r²SCAN+rVV10 predicts that a free-standing (111) film of 5 cation layers cut from non-polar orthorhombic (Pbcn) Hf0.5Zr0.5O2 (indexed on a 4.9 × 5.7 × 5.2 Å cell, Hf and Zr in alternate planes, with 1 HF taken up on each face per 48 Å² cell) (remark: not checked against measurements; it may have no barrier to the lower form; sensitive to the arrangement of H; only metastable; the k-mesh can miss a band edge) has an E_vac − E_VBM at the surface with the higher E_vac of 7.67 eV, a depth of the valence band maximum below the lower of the two surface vacuum levels of 7.58 eV, an electron affinity of the surface with the higher vacuum level of 2.87 eV, an electron affinity E_ea of the termination with the lower vacuum energy of 2.77 eV and a calculated energy band gap (counting any surface states) of 4.81 eV.